{"formula": "hydroxylated α-cristobalite SiO2(101) (single silanols, 4.9 OH/nm²)", "case": "reaction O-Al(iBu)2* + NH3 → O-Al(iBu)(NH2)* + isobutane (co-reactant's ligand exchange; following O-H* + Al(iBu)3 → O-Al(iBu)2* + isobutane; the grafted Al is bonded to one O and one OH of the surface), in-plane supercell area of 1.63 nm²", "xc": "HSE06-D3(BJ)//r2SCAN+rVV10 with a ωB97M-V cluster correction", "remark": "r2SCAN+rVV10 missed its lab check on barriers; a barrierless path may exist", "barrier height ΔE‡ referenced to the adsorbed reactant state [eV]": 1.08, "relative energy of the TS (separated reactants = 0) [eV]": -0.06, "backward activation energy from the adsorbed product complex [eV]": 0.69}